[HSEsol] copper(II) tantalate(100) in #2, 10.9 Å film (remark: not the ground state): maximum spin magnetic moment on a single atom = 0.767 Bohr magnetons
[HISS] In₄GeS₃(100) in #59, 5.5 Å film (remark: doubtful: this k-mesh is coarse for a metal): electron affinity χ = 3.9 eV
[MS2] ordered Ge₀.₅Si₀.₅O₂ in #113: calculated maximum gap around the Fermi energy = 3.552 eV, calculated energy separation between the highest filled and lowest empty states = 3.552 eV
[RS-DDH] cubic potassium tantalate: calculated maximum gap around the Fermi energy = 3.704 eV, calculated energy separation between the highest filled and lowest empty states = 3.704 eV [measured: band gap 3.5 eV (perovskite, approximate)]
[DFT-LDA] Ti₃Ni₃GeSi₂(101̄0) in #189, 21.0 Å film: work function φ = 3.7 eV
[CAM-B3LYP] HfZr₂TiS₂O₆ in #5: calculated E_g = 5.1 eV
[sX-LDA] In₂AsBi(110) in #122, 6.9 Å film: electron affinity χ = 4.4 eV
[HSE06 hybrid DFT] KSmF₄(001) in #62, 7.7 Å film: net spin moment = 0.8 μB per atom
[rMS-RPBEl] ZrTe in P-6m2, Pb substituting for Zr, 1 in 18 (remark: doubtful: it includes the strain energy of another functional's geometry): ΔE_sub = 3.1 eV
[r2SCAN meta-GGA] Sr4BiP2 in I-42d: lattice parameter a = 9.627 Å, c-axis lattice parameter = 9.506 Å
[r2SCAN meta-GGA] Hf₃Ru₄Al in #166: near-Fermi-level density of states (DOS, window half-width ≈ 0.4 eV) = 0.392 states/eV per atom
[DFT (PBEsol)] Ba₂Cu₆P₃(101̄0) in #189, 20.0 Å film (remark: doubtful: the cells may differ in a second way, such as a distortion that only some of them made, so their differences needn't come from the stated change): work function φ = 2.7 eV
[HSE06 hybrid DFT] BaSrRhGe in #160: calculated E_g = 0.0 eV
[MS1] hafnium oxide(100) in #31, 8.5 Å film: electron affinity χ = 1.9 eV [measured: HfO2 (phase not stated): electron affinity 2.5 eV]
[r2SCAN+D3(BJ)] Cu₂GeSSe₂ in #8, P(S), 1 in 6: ΔE_sub = 0.4 eV
[PBEsol+DMFT] Mn₃Co₄Pt in #115, Ga(Co) (site 3 of 3), 1 in 16: largest long-lived d-shell local moment in the paramagnetic state = 3.541 Bohr magnetons, maximum instantaneous local moment of a d shell = 3.709 Bohr magnetons